Computed values

Sc3Cu4Ge4 in Immm (r2SCAN structure, axes a < b < c) was studied in DFT-PBEsol, where its ballistic conductance per unit area across the (111) plane equals 0.296 ×10¹⁵ S/m².

Within DFT-PBEsol, Ti2Ga3 in P4/m (r2SCAN structure) is found to have a ballistic conductance per unit area across the (001) plane of 0.402 ×10¹⁵ S/m², a ballistic conductance per unit area across the (100) plane of 0.504 ×10¹⁵ S/m², a ballistic conductance per unit area across the (110) plane of 0.504 ×10¹⁵ S/m², a ballistic conductance per unit area across the (101) plane of 0.454 ×10¹⁵ S/m² and a ballistic conductance per unit area across the (111) plane of 0.468 ×10¹⁵ S/m².

Zr$_3$As$_2$ in No. 62 (r2SCAN structure, axes b < c < a) was studied in DFT-PBEsol, where its ballistic conductance per unit area across the (001) plane equals 0.277 ×10¹⁵ S/m², its ballistic conductance per unit area across the (100) plane equals 0.237 ×10¹⁵ S/m², its ballistic conductance per unit area across the (010) plane equals 0.221 ×10¹⁵ S/m², its ballistic conductance per unit area across the (110) plane equals 0.223 ×10¹⁵ S/m², its ballistic conductance per unit area across the (101) plane equals 0.270 ×10¹⁵ S/m² and its ballistic conductance per unit area across the (011) plane equals 0.231 ×10¹⁵ S/m².

Within RPBE, Ta3Be2 in P4/mbm (remark: not checked against measurements) is found to have a ballistic conductance per unit area across the (001) plane of 0.918 ×10¹⁵ S/m², a ballistic conductance per unit area across the (100) plane of 0.692 ×10¹⁵ S/m², a ballistic conductance per unit area across the (110) plane of 0.652 ×10¹⁵ S/m², a ballistic conductance per unit area across the (101) plane of 0.890 ×10¹⁵ S/m², a ballistic conductance per unit area across the (111) plane of 0.857 ×10¹⁵ S/m² and a mean ballistic G/A, averaged over all planes of 0.773 ×10¹⁵ S/m².

HfPdSi in No. 62 (r2SCAN structure, axes b < a < c) was studied in DFT-PBEsol (remark: its Fermi surface is small, so slight doping could change this greatly), where its ballistic conductance per unit area across the (111) plane equals 0.0537 ×10¹⁵ S/m².

InMo$_6$Se$_8$ Chevrel phase (r2SCAN structure) was studied in LAK, where its ballistic conductance per unit area across the (0001) plane equals 0.182 ×10¹⁵ S/m², its ballistic conductance per unit area across the (10-10) plane equals 0.172 ×10¹⁵ S/m², its ballistic conductance per unit area across the (11-20) plane equals 0.172 ×10¹⁵ S/m² and its ballistic conductance per unit area across the (10-11) plane equals 0.174 ×10¹⁵ S/m².

BaCu$_8$As$_4$ in No. 87 (r2SCAN structure) was studied in DFT-r2SCAN, where its ballistic conductance per unit area across the (001) plane equals 0.468 ×10¹⁵ S/m², its ballistic conductance per unit area across the (100) plane equals 0.234 ×10¹⁵ S/m², its ballistic conductance per unit area across the (110) plane equals 0.239 ×10¹⁵ S/m², its ballistic conductance per unit area across the (101) plane equals 0.453 ×10¹⁵ S/m² and its ballistic conductance per unit area across the (111) plane equals 0.438 ×10¹⁵ S/m².

Within r2SCAN+SOC, YPd3S4 in Pm-3n (r2SCAN structure) is found to have a ballistic conductance per unit area across the (001) plane of 0.230 ×10¹⁵ S/m², a ballistic conductance per unit area across the (110) plane of 0.256 ×10¹⁵ S/m² and a ballistic conductance per unit area across the (111) plane of 0.272 ×10¹⁵ S/m².